Computed values

* beta-carborundum, S substituting for C, charge +2, no free-carrier scattering, 1e20 defects/cm³: r2SCAN + T-matrix and Boltzmann transport (remark: this method missed its lab check on dopants that give free carriers; the defect's scattering is probably a little low; may not be converged in the phonon mesh) κ_L reduction at 300 K 37 %, thermal resistivity increment ΔW (300 K) 1.2 m K/kW
* A15 AuZr3, r2SCAN structure: r2SCAN with spin–orbit coupling + Boltzmann transport with a constant mean free path (remark: not checked against measurements) transverse orbital magnetoresistance ratio averaged over three axes for field times mean free path of 100 T nm 1.5 %, transverse orbital magnetoresistance ratio averaged over three axes for field times mean free path of 1000 T nm 46 %, orbital Δρ/ρ (B ∥ I, three-axis average, Bℓ = 100 T nm) 0.65 %, orbital Δρ/ρ (B ∥ I, three-axis average, Bℓ = 1000 T nm) 9.5 %
* polar orthorhombic (Pca21) ZrO2 with Ca on 6.25% of the cation sites and W on 6.25% of the cation sites, stress-free, one quasi-random Zr28Ca2W2O64 cell, single domain, axis 1 the long one and 3 along the polarization as counted from fluorite: DFT-LDA (remark: not checked against measurements) e33 -1.82 C/m2, e31 -1.38 C/m2, e32 -1.65 C/m2, e15 -0.16 C/m2, e24 0.81 C/m2
* PH3* -> PH2* + H* on RhSi(011) with the MnP structure, Si-terminated, in the b < a < c setting: harmonic transition-state theory on RPBE//rev-vdW-DF2 (remark: the barrier may be too low, as DFT didn't follow the whole path) log10 k_fwd (s⁻¹) at 200 °C 8.2, log10 k_fwd (s⁻¹) at 300 °C 9.0, log10 k_fwd (s⁻¹) at 400 °C 9.5, log10 k_b (s⁻¹ per site, unit coverages) at 300 °C 6.9, common logarithm of the reaction probability per molecule striking the surface from the gas at 300 °C -3.0